{"compound": "FeS", "space_group": "P-6m2, no. 187", "system": "under an applied pressure of 12 GPa", "lab value": "FeS (hexagonal) at ambient pressure: ordered moment = 4 μB (for Fe, neutron diffraction)", "method": "MS1", "remark": "not the ground state", "DOS near E_F (about ±0.2 eV) [states/eV per atom]": 0.538, "average v_F [10⁵ m/s]": 4.950, "spin polarisation of the electronic states near the Fermi level [%]": 5.03, "largest local spin magnetic moment μ_spin [Bohr magnetons]": 2.638}
{"compound": "TaPt6Pb", "space_group": "P4/mmm, no. 123", "method": "HSE06", "DOS near E_F (about ±0.2 eV) [states/eV per atom]": 0.395}
{"compound": "TiGa7", "space_group": "Fm-3m", "system": "+0.5% biaxial strain in the (001) plane", "method": "r2SCAN", "DOS near E_F (about ±0.2 eV) [states/eV per atom]": 0.501, "E(ε) − E(0) [meV/atom]": 0.351, "mean in-plane stress (negative in compression) [GPa]": 0.626}
{"compound": "LaAuAg", "space_group": "I4mm, no. 107", "method": "HISS", "DOS near E_F (about ±0.2 eV) [states/eV per atom]": 0.372, "average v_F [10⁵ m/s]": 7.455}
{"compound": "Mo3Cu", "space_group": "Pm-3n, no. 223", "method": "r2SCAN", "DOS near E_F (about ±0.2 eV) [states/eV per atom]": 0.782}
{"compound": "Ir8Ge", "space_group": "I4/mmm, no. 139", "method": "r2SCAN", "DOS near E_F (about ±0.2 eV) [states/eV per atom]": 1.137}
{"compound": "Nb3Ru4In", "space_group": "R-3m, no. 166", "method": "PBEsol", "DOS near E_F (about ±0.2 eV) [states/eV per atom]": 1.009, "isotropic shear modulus μ (Hill approximation) [GPa]": 37.57, "Young's modulus (Voigt–Reuss–Hill average) [GPa]": 107.0, "single-crystal elastic constant C11 [GPa]": 337.3, "single-crystal elastic constant C12 [GPa]": 195.0, "single-crystal elastic constant C13 [GPa]": 171.1}
{"compound": "EuMg5", "space_group": "P6/mmm, no. 191", "method": "r2SCAN", "DOS near E_F (about ±0.2 eV) [states/eV per atom]": 1.041, "spin polarisation of the electronic states near the Fermi level [%]": 45.74, "largest local spin magnetic moment μ_spin [Bohr magnetons]": 6.582}